Calculated properties

At the r2SCAN with HSE06 band edges level, the point defect K_Mg in MgZn3Se4 (P-43m, No. 215) (atomically ordered alloy, each species in equilibrium with its pure elemental phase) (remark: not converged with the cell's size; not checked against measurements) shows a formation energy with Fermi level in mid gap of 2.51 eV and a most stable charge with Fermi level in mid gap of -1 e.
According to BEEF-vdW on rev-vdW-DF2 geometries, an ordered monolayer of the alcohol C4H10O (R-OH → RO* + ½ H2, R = butyl) on pristine TiN(100) (3.74 × 10¹⁴ molecules/cm², 1 per cell) (remark: this kind of calculation missed its lab check; such changes were mostly too negative) has a change in work function on coating of 0.14 eV.
At the ωB97M-V//ωB97X-D3(BJ) level, the gas-phase dissociation As(OH)(OiPr)2⁻ (in loosely held pieces) → As(OH)(OiPr)⁻ + OiPr (remark: not checked against measurements) shows a dissociation energy at 0 K of 2.89 eV.
According to HSE06 on r2SCAN geometries, Be_i at a pure-edge threading dislocation with b = 1/3⟨11-20⟩ in GaN (P63mc, No. 186) (Burgers vector 1/3⟨11-20⟩, line along [0001], glide plane (1-100), core structure: 5/7 ring, one defect per 10.4 Å of line) (remark: the same calculation in r2SCAN missed its lab check in Si) has a binding energy to the dislocation (positive if they attract, Fermi level 1.6 eV above the valence band) of 3.80 eV and a binding energy to the dislocation (positive if they attract, Fermi level 2.8 eV above the valence band) of 6.20 eV.
According to r²SCAN, an extra Rh atom in amorphous La2O3 (charge +3, mean over cells' lowest sites) (remark: a learned potential made the glass) has a Bader charge of Rh of 1.09 e and a net spin moment of 1.3 μB.
According to DD-r2SCAN, Zn on Si's site next to Zn on Si's site in diamond cubic Si (Fd-3m) (in its lowest form at each charge) (remark: the spin is unsure) has a lowest principal value of the elastic dipole (positive if it expands the crystal) (charge 0) of -3.0 eV, a middle principal value of the elastic dipole (positive if it expands the crystal) (charge 0) of 6.3 eV and a highest principal value of the elastic dipole (positive if it expands the crystal) (charge 0) of 6.3 eV.
At the PBEsol on rescaled r2SCAN geometries level, the Al-Ti pair (Al on Mo's site and Ti on Mo's site) in Mo (Im-3m) (108-site supercell) (remark: the same calculation in r2SCAN missed its lab check on indium's pairs in Cu and Ag) shows a binding energy (of the most stable configuration found, positive if they attract) of -0.008 eV.
At the r2SCAN+rVV10 level, a gain peak (mostly the rock of CH3 bonded to N) in the infrared difference spectrum (after less before, reacting groups only, field normal to the surface, 20 cm-1 line width) of the step B-O-H* + Hf(NMe2)4 → B-O-Hf(NMe2)3* + HNMe2 (earlier: BCl3 binds at O-H and loses Cl as HCl, then H2O replaces the grafted group's Cl with OH, releasing HCl (twice)) on α-cristobalite SiO2(101) surface with 4.9 single silanol groups per nm² (cell area 1.6 nm²) (remark: such values missed their lab check in r2SCAN+rVV10; the product may have lower forms) shows a harmonic wavenumber of 1274 cm-1.